First-principles data

[HISS] N vacancy near the interface of Si3N4 on the polar faces of Al0.25Ga0.75N, 1.2 Å into the amorphous Si3N4 from interface 1, the metal face, (0001), of Al0.25Ga0.75N against Si3N4, at a site bonded to 1 Ga + 2 Si (remark: one site in one model; the same calculation in HSE06 missed its lab check): E(+3/+1) − EV, with EV of Al0.25Ga0.75N = 1.45 eV, E(+1/0) − EV, with EV of Al0.25Ga0.75N = 3.39 eV
[HSE06 hybrid DFT] near-interface N dangling bond back-bonded to three Al atoms in Al2O3/Al0.25Ga0.75N(0001), depth 1.3 Å in the Al0.25Ga0.75N, N-polar (000-1) face against Al2O3, interface 2 (remark: one site in one model; this method failed its lab check on Si and SiC): E(+1/0) − EV, with EV of Al0.25Ga0.75N = 0.66 eV, E(0/-1) − EV, with EV of Al0.25Ga0.75N = 1.50 eV